Task: estimate the DFT-r2SCAN result for a (100)-oriented Ca2AsH surface (P4/nmm) (4.4 Å film).
Answer: E_vac − E_CBM 1.44 eV

Q: What does DFT (LDA) give for a sheet of HfSn2Se6 (P-31m) (2 layers)?
A: The E_vac − E_CBM is 6.00 eV.

Task: estimate the DFT-PBEsol result for a (010)-oriented InAl3P3As surface (Cm) (4.0 Å film).
Answer: E_vac − E_CBM 3.81 eV

Q: What does DFT-HSE06 give for a (010)-oriented Si3Ge2Sn surface (Cm) (6.0 Å film, hydrogen-capped)?
A: The E_vac − E_CBM is 3.07 eV.

Q: What does MGGAC give for a sheet of AgHS (Aem2) (2 layers)?
A: The E_vac − E_CBM is 3.64 eV.

Task: estimate the DFT-HSE06 result for a (100)-oriented Cd5STe4 surface (Imm2) (4.5 Å film).
Answer: E_vac − E_CBM 3.20 eV

Task: estimate the DFT-PBEsol result for a (11-20)-oriented sodium peroxide surface (P63/mmc) (3.7 Å film) (remark: doubtful: two programs disagree under PBEsol).
Answer: E_vac − E_CBM 1.08 eV

Task: estimate the DFT (LDA) result for the (100) surface of BaMg2O3 (Immm) (3.5 Å film).
Answer: E_vac − E_CBM 2.20 eV

Q: What does DFT-HSE06 give for the (001) surface of FeGeO3 clinopyroxene (C2/c) (7.5 Å film) (remark: doubtful)?
A: The E_vac − E_CBM is 4.45 eV.

Task: estimate the DFT-HSE06 result for the (100) surface of Cd4ZnTe5 (I-4) (20.2 Å film).
Answer: E_vac − E_CBM 4.12 eV

Task: estimate the MS-PBEl result for a (100)-oriented zircon-type lutetium orthovanadate surface (10.5 Å film).
Answer: E_vac − E_CBM 4.23 eV

Q: What does DFT-PBEsol give for a (11-20)-oriented MgZn3SSe3 surface (P3m1) (9.9 Å film)?
A: The E_vac − E_CBM is 3.68 eV.